Computed values

crystal; space group; system; theory; share of polar phonons in the pure crystal's scattering of holes at 600 K [%]; rate at which polar phonons scatter holes in the pure crystal at 600 K [per ps]; conductivity with 10¹⁹ holes per cm³ at 600 K by AMSET [S/cm]; holes' deformation potential [eV]; electronic permittivity, as AMSET was given it
digallium pentatelluride; I4/m; temperature: 600, carriers: holes, doping: 19; r²SCAN; 87; 132.8; 30; 1.8; 13.1